The metal with the most spin at interstitial H (charge 0; with a neutral H atom or a hole on O) in amorphous In-Ga-Zn-O (In:Ga:Zn = 1:2:1) was studied in HSE06 on r2SCAN geometries (remark: a learned potential made the glass; the isotropic part lacks core polarization; such forms are almost never the stable ones; some sites aren't minima in HSE06; some sites ionize in HSE06), where its isotropic ⁶⁷Zn hyperfine coupling (mean over 7 sites where that is Zn) equals -20.0 MHz, its isotropic ⁶⁷Zn hyperfine coupling (lowest of 7 sites where that is Zn) equals -46.0 MHz, its isotropic ⁶⁷Zn hyperfine coupling (highest of 7 sites where that is Zn) equals 35.0 MHz and its scatter (1σ) of the isotropic ⁶⁷Zn hyperfine coupling (over 7 sites where that is Zn) equals 28 MHz. gaseous PtOF⁺ (triplet, cation of: fluorooxoplatinum) was studied in ωB97X-D3(BJ), where its internuclear separation R(Pt–O) equals 1.673 Å, its internuclear separation R(Pt–F) equals 1.813 Å and its F–Pt–O angle equals 145 degrees. Within harmonic transition-state theory on optB88-vdW//rev-vdW-DF2, surface decomposition of AlH₂Cl* to AlHCl* + H* on the Al termination of RuAl(100) (remark: the same calculation in rev-vdW-DF2 missed its lab check on barriers) is found to have a log10(k1/s⁻¹), forward step, T = 200 °C of 3.8, a log10(k1/s⁻¹), forward step, T = 300 °C of 5.5, a log10(k1/s⁻¹), forward step, T = 400 °C of 6.6, a log10 of the site-normalized backward rate constant in s⁻¹ at unit coverages, 300 °C of 9.2 and a log₁₀ of the surface reaction probability per collision from the gas phase at 300 °C of 0.0. The ligand transfer F* + TiCl4 → Cl* + TiFCl3, which hands Cl to a top Al atom (originally bonded to 2 O and 2 F) on amorphous Al2O3 with 7.2 F per nm² (1.11 nm² cell) was studied in RPBE//r2SCAN+rVV10 (remark: not checked against measurements; one patch of a glass that a learned potential made; the surface is metastable, as it has a lower form), where its E_ads of the reactant prior to reaction (more negative = stronger binding) equals 0.48 eV, its reaction energy from the separated reactants to the separated products equals 0.04 eV, its reaction energy to the adsorbed products, referenced to the separated reactants, excluding desorption equals 0.19 eV and its reaction energy of the product desorption step equals -0.15 eV. Within a mean-field microkinetic model on RPBE//rev-vdW-DF2 (worse than guessing on published processes), molybdenum thermal ALD on the Mo(110) surface by alternating Mo(CH₂CHCH₂)₄ and H₂O₂ pulses (doses: 10 Pa for 2 s then 100 Pa for 10 s, with 5 s purges) (remark: this model missed its lab check; the precursor already loosens a ligand as it lands; the model has no sink for the precursor's carbon, so any that stays limits growth; no sign that the precursor is stable; saturation is unsure, as dense layers rebuild the surface) is found to have an ALD process window, max. temperature (50–400 °C scanned) of 400 °C. Within rev-vdW-DF2, Ir(CH2CHCHCH2)Cp adsorbed on Ir(111) is found to have a minimum bond length from adsorbed-species carbon to surface iridium of 2.08 Å, a longest iridium-carbon bond length in the adsorbate of 2.39 Å, a longest C-C bond length in the adsorbate of 1.47 Å, an adsorbate Ir–H bond length of 1.79 Å and an adsorbate C–H bond length of 1.28 Å. Within CCSD(T)//ωB97X-D3(BJ), O⁺ fragment ion production via e⁻ + MnOCl → MnCl + O⁺ + 2e⁻ in the gas phase (remark: not checked against measurements) is found to have an Eth (thermochemical, 0 K) of 17.46 eV. Within scalar-relativistic MP2, a neutral La atom interacting with a neutral Hf atom in vacuum (lowest-energy state found, zero impact parameter, as a function of c.m. collision energy) (remark: not checked against measurements; lacks spin-orbit coupling, which matters here; far from CCSD(T), as second order isn't enough) is found to have a r_min at 1 eV of 1.992 Å, a r_min at 3 eV of 1.910 Å and a r_min at 10 eV of 1.741 Å. An O atom (bonded to 1 In, 1 Ga and 2 Zn; 3.64 Å from the defect) at interstitial H (charge -1; as a hydroxyl; nearest metals Ga at 2.4 Å, In at 2.6 Å, In at 2.6 Å, Zn at 3.0 Å and Ga at 3.2 Å) in non-crystalline InGaZnO₄ formed by cooling at 270 kelvin per picosecond was studied in HSE06 on r2SCAN geometries (remark: such values missed their lab check; a learned potential made the glass; it may ionize in a larger cell; metals trap two of the electrons, and in HSE06 such forms are almost never as stable as charge +1; includes a lasting rearrangement of the glass), where its electric quadrupole coupling constant C_Q of the O-17 nucleus equals 3.71 MHz. The etch step (*Ge)GeCl3 → *GeCl + GeCl2(g) (GeCl2 leaving; once the site has reacted with 2 Cl2) on Ge(100)-(2×1), with one Cl on each dimer atom (1.28 nm² cell) was studied in RPBE//r2SCAN+rVV10 (remark: r2SCAN+rVV10 missed its lab check on barriers; includes the strain of a crowded layer), where its reaction barrier equals 0.34 eV and its ETS − E_products(ads) equals 1.05 eV. cleavage of the W(PF₃)–PF₃ bond in gas-phase W(PF₃)₂ was studied in r2SCAN-D4//ωB97X-D3(BJ) (remark: not checked against measurements; a ground state's spin is unsure), where its bond dissociation energy at 0 K equals 1.81 eV. gaseous Te2 (name: ditellurium) was studied in r2SCAN-D4//ωB97X-D3(BJ) (remark: not checked against measurements), where its VIE equals 8.18 eV, its adiabatic IP equals 8.23 eV, its EA (vertical) equals 1.87 eV and its anion VDE equals 2.03 eV. An O atom (bonded to 2 In and 2 Zn; 2.83 Å from the defect) at an O vacancy (charge 0; the missing O was bonded to 3 In and 1 Ga; nearest metals In at 2.0 Å, In at 2.1 Å, In at 2.3 Å, Ga at 2.6 Å and In at 3.5 Å) in amorphous In-Ga-Zn-O (In:Ga:Zn = 5:1:3) was studied in DFT-r2SCAN (remark: such values missed their lab check; a learned potential made the glass; it may ionize in a larger cell), where its electric quadrupole coupling constant C_Q of the O-17 nucleus equals 1.81 MHz and its asymmetry ηQ of the quadrupole coupling tensor equals 0.40. Within DFT-r2SCAN, fluorine substituting for oxygen in amorphous indium gallium zinc oxide (In:Ga:Zn = 3:2:1) (+1 charge state, F as fluoride coordinated to one Ga (1.92 Å) and two In (2.39, 2.42 Å)) (remark: a learned potential made the glass) is found to have a maximum harmonic wavenumber ν̃_max of the defect atoms, host held fixed of 405 cm^-1 and a net charge on that F (Bader partitioning) of -0.81 e. Dissolved Ta in WSi2 [I4/mmm] (rich limits set by the pure elements or spontaneous vacancies, ignoring other compounds) was studied in optB86b-vdW on r2SCAN geometries (remark: not checked against measurements; may not be converged with the cell's size; this route is in doubt), where its W-rich equilibrium activation enthalpy of interstitial diffusion, with its most stable site as the zero of energy equals 9.70 eV and its Si-rich equilibrium activation enthalpy of interstitial diffusion, with its most stable site as the zero of energy equals 10.62 eV. the aqueous conversion of [In(C5H7O2)(H2O)4]²⁺ (octahedral, singlet, ligand bound by 2 carbonyl O) to [In(C5H7O2)(H2O)5]²⁺ (capped trigonal prismatic, singlet, ligand bound by 2 carbonyl O) (balanced by liquid water; ligand, in any protonation state: acetylacetonate) was studied in ωB97M-V/SMD//B3LYP-D4 with no outer waters (remark: not checked against measurements; a structure keeps a stray imaginary mode), where its ΔG° at 25 °C equals 14.2 kJ/mol. A free-standing (100) slab, 1.14 nm thick, of rhodium metal [Fm-3m] (6 atomic layers thick, top surface covered by an ordered nitrogen overlayer at 6.9 atoms nm⁻², T = 300 K, current ∥ [011]) was studied in DFT-r2SCAN (remark: not checked against measurements), where its ballistic Landauer conductance per unit width at μ − EF = -0.2 eV equals 18.8 G₀/nm, its ballistic Landauer conductance per unit width at μ − EF = -0.1 eV equals 19.3 G₀/nm, its ballistic Landauer conductance per unit width at μ − EF = +0.1 eV equals 19.8 G₀/nm and its ballistic Landauer conductance per unit width at μ − EF = +0.2 eV equals 19.4 G₀/nm. The reaction Ru(chd)(CO)3 → Ru(chd)(CO)2* + CO (Ru(chd)(CO)3 = tricarbonyl(1,3-cyclohexadiene)ruthenium) on methylated amorphous SiO₂ with 2.8 Si-CH₃/nm² and 1.4 OH/nm² (model of SiOCH) (A = 1.45 nm², P = 10 Pa) was studied in transition-state theory on rev-vdW-DF2//r2SCAN+rVV10 (remark: this method missed its lab check on sticking probabilities; one patch of a glass that a learned potential made; the slab may have a lower form; with estimated vibrations), where its Arrhenius Ea of the reaction from the adsorbed state at 250 °C equals 1.51 eV, its log10[k(250 °C)/s⁻¹] for the adsorbed precursor state reacting equals -1.7, its log10 kr (reverse reaction, kr in s⁻¹) at 250 °C equals 10.6 and its log10 of the reactive sticking coefficient at 250 °C equals -15.3. one Hf atom on free-standing monolayer 1T-PtS2 with one S vacancy in the upper face was studied in rev-vdW-DF2 on r2SCAN+rVV10 geometries (remark: the same calculation in r2SCAN+rVV10 missed its lab check), where its saddle-point energy for permeation relative to the free atom equals -4.49 eV and its energy relative to an adatom on the pristine sheet at the transition state for passing through equals 1.03 eV. C migration by the interstitial mechanism in CuAl2 [I4/mcm] was studied in RPBE on rescaled r2SCAN geometries (remark: not checked against measurements), where its 3D migration energy barrier Em without zero-point correction equals 1.82 eV and its 3D diffusion barrier with r2SCAN zero-point correction equals 1.79 eV. pentatitanium trisilicide [P6₃/mcm] was studied in DFT-r2SCAN (remark: not checked against measurements; uses lower magnetic states in which it wasn't relaxed), where its Schottky formation energy per f.u. (isolated vacancies) equals 19.79 eV, its formation energy of a well-separated antisite pair equals 5.17 eV, its EFP(Ti) for a non-interacting vacancy and interstitial equals 5.62 eV and its EFP(Si) for a non-interacting vacancy and interstitial equals 3.75 eV. Within r2SCAN+rVV10, Ca/Mo co-doped tetragonal HfO₂ (P42/nmc) with 6.25% Ca and 6.25% Mo on the cation sites (zero external stress, random alloy modelled by one Hf₂₈Ca₂Mo₂O₆₄ SQS) (remark: this method missed its lab check; the tetragonal cell is distorted, and is tetragonal only on average) is found to have an energy referenced to the polar Pca21 structure of 7.1 meV per formula unit. 3C-SiC (space group F-43m) doped with 3.0×10²¹ cm⁻³ As occupying 6.25% of the Si sites (periodic neutral impurities, r2SCAN lattice of the undoped host, spin-orbit coupling neglected) was studied in HSE06 on r2SCAN geometries (remark: not checked against measurements), where its Fermi energy measured from the bottom of the conduction band for rigid filling of the undoped host bands with as many electrons equals 0.983 eV and its density of states at EF with the host bands unperturbed and EF shifted to give the same electron concentration equals 5.4e+21 per eV per cm³. Within scalar-relativistic MP2, a neutral Ar atom interacting with a neutral Cr atom in vacuum (lowest-energy state found, zero impact parameter, as a function of c.m. collision energy) (remark: not checked against measurements; less sure, as one determinant describes the pair poorly) is found to have a r_min at 10 eV of 1.543 Å.